Calculated properties

At the AM05 level, MnNbCo4 (F-43m) (1 + 1 superlattice) shows a net moment of 1.3 μB per atom. At the DFT-LDA level, ordered Fe2In0.5Ga0.5 (P-3m1) (1 + 1 superlattice) shows a net moment of 1.4 μB per atom. At the optB88-vdW level, Pt2NiGa (I4/mmm) shows a net moment of 0.1 μB per atom. According to rMS-RPBEl, SrCoPdGa (Pmm2) (1 + 1 superlattice) has a net moment of 0.3 μB per atom.